DFT results

formula; space group; case; functional; remark; result
4H-zinc sulphide; -; -; at 0 K, r²SCAN+rVV10; -; "maximum clamped Pockels coefficient r^S 1.92 pm/V; maximum n³r (clamped) 24.4 pm/V; n³r^S/ε in the optimum orientation (ε ∥ applied field) 2.88 pm/V"
tetragonal Ge2HoNi2; No. 139; -; r²SCAN+rVV10; -; "principal plasma energy ratio ħω_p,mid/ħω_p,max 0.76; solar absorptance of a flat surface 44 %; light transmittance τ_v of a layer of thickness 10 nm under daylight illumination 41 %; quasi-static Q_LSPR (−ε_1/ε_2) at 633 nm 0.07; power reflection coefficient at 633 nm 43 %; polarised reflectance contrast ΔR at 633 nm 8 points"
monoclinic AgBSe2; No. 9; -; r²SCAN+rVV10; -; volume 19 A^3/atom
monoclinic AuO6Sr2Ta(12-1); No. 11; -; r²SCAN; -; ionization energy 6.3 eV
orthorhombic CdO5Ti2(110); No. 63; -; r²SCAN; -; specific surface energy 0.8 J/m^2
orthorhombic C4NbTi3(010); No. 65; -; r²SCAN; -; specific surface energy 1.7 J/m^2
tetradymite-type Sb2SeTe2; -; temperature: 300; HSE06+D3; k-mesh untested; "BTE-calculated κ_latt in the direction of easiest heat flow at 300 K (DFT-HSE06) 3.23 W/mK; average lattice thermal conductivity without isotope scattering at 300 K from the Boltzmann transport equation using HSE06 2.41 W/mK; κ_ph(300 K) along a from HSE06 Boltzmann transport calculations 3.23 W/mK; κ_L along b at 300 K (BTE, HSE06) 3.23 W/mK; BTE-predicted c-direction phonon thermal conductivity κ_ph at 300 K in HSE06 0.72 W/mK"
monoclinic In2O7V2; No. 12; gap: HSE06, wavelength: 589, thickness: 500; r²SCAN+U with independent particles and HSE06's gap, where absorption reaches 1 per μm; by direct transitions alone, 0.18 eV above the indirect gap; absorption onset (α = 1 μm⁻¹) 2.48 eV
trigonal BaO6RuTe; No. 149; -; HSE; -; calculated smallest direct gap 2.19 eV
rhombohedral Bi2MgO6Sn; No. 146; -; r²SCAN; -; formation energy from the elements -1.8 eV atom⁻¹
tetragonal InPPd5(112); No. 123; -; r²SCAN; -; work function φ 4.7 eV
orthorhombic IrLaO3; No. 62; -; perturbation theory (r²SCAN); -; electronic contribution to the dielectric constant as entered in AMSET 8.5
rhombohedral ordered Ga0.5Al0.5Sb; No. 160; -; r²SCAN, of the electrons alone, at long wavelengths; -; "birefringence δ 0.041; index of refraction 3.562"
tetragonal AlCdInS4; No. 82; -; r²SCAN+rVV10; -; net magnetization 0.0 Bohr magnetons per atom
orthorhombic K2Se2Zn; No. 72; -; r²SCAN's bands fitted to HSE06's (with spin-orbit coupling); -; bandgap of the input band structure (HSE06 with SOC) 3.18 eV
monoclinic CuGdKO3; No. 12; -; r²SCAN+U; -; "theoretical density 5.92 g/cm3; energy relative to the most stable decomposition products -16 meV per atom"